Calculated properties

[PBEsol] Mo₂Ta₂W₃ [C2/m, no. 12], neutral nitrogen interstitial defect, 28-atom simulation cell: density of states within about 0.4 eV of the Fermi level = 0.524 states/eV per atom
[r²SCAN] SrCaAg3 [Cmcm], Hf substituting for Ca, 1 in 6: density of states within about 0.4 eV of the Fermi level = 0.487 states/eV per atom
[BEEF-vdW] NiPd₂Te₆ [P3̄1m, no. 162]: density of states within about 0.4 eV of the Fermi level = 0.533 states/eV per atom
[PBEsol] Pt4TiSi3 [Cmm2] (remark: doubtful: the cells may differ in a second way, such as a distortion that only some of them made, so their differences needn't come from the stated change): density of states within about 0.4 eV of the Fermi level = 0.413 states/eV per atom